Ba2CuGeSi2 (Fmmm) by r2SCAN => absorptance averaged over the solar spectrum in the opaque limit 59 %, luminous transmittance of a 10 nm thick film 32 %, width of the energy range where the principal components of Re ε differ in sign 0.00 eV, average interband ε₂ between 800 and 2500 nm 15
Ba4SnTeI2 (P2/m) by r2SCAN+rVV10 => absorptance averaged over the solar spectrum in the opaque limit 77 %, luminous transmittance of a 10 nm thick film 64 %, width of the energy range where the principal components of Re ε differ in sign 0.00 eV, average interband ε₂ between 800 and 2500 nm 4.4
Na3PdH4 (Pmn21, No. 31) by r2SCAN => absorptance averaged over the solar spectrum in the opaque limit 67 %, luminous transmittance of a 10 nm thick film 82 %, width of the energy range where the principal components of Re ε differ in sign 0.51 eV, average interband ε₂ between 800 and 2500 nm 2.1
Sr2ZnGe2 (C2/m, No. 12) by r2SCAN => absorptance averaged over the solar spectrum in the opaque limit 53 %, luminous transmittance of a 10 nm thick film 21 %, width of the energy range where the principal components of Re ε differ in sign 0.00 eV, average interband ε₂ between 800 and 2500 nm 11
Ba3Bi2ZnO9 (P-3m1, No. 164) by r2SCAN => absorptance averaged over the solar spectrum in the opaque limit 83 %, luminous transmittance of a 10 nm thick film 79 %, width of the energy range where the principal components of Re ε differ in sign 0.00 eV, average interband ε₂ between 800 and 2500 nm 2.3
MgGeP (R-3m) by r2SCAN => absorptance averaged over the solar spectrum in the opaque limit 68 %, luminous transmittance of a 10 nm thick film 61 %, width of the energy range where the principal components of Re ε differ in sign 0.00 eV, average interband ε₂ between 800 and 2500 nm 6.8